Task: estimate the hybrid DFT (HSE06) result for a regular As-As bond with added 2 H near the interface of Al2O3 on As-terminated In0.5Ga0.5As(001) (in the In0.5Ga0.5As, 1.2 Å away from interface 1 with Al2O3, top (001) face, arsenic termination) (remark: one site in one model; this method missed its lab check).
Answer: Fermi contact coupling of 75As at the atom carrying the most spin, charge state +1 157.9 MHz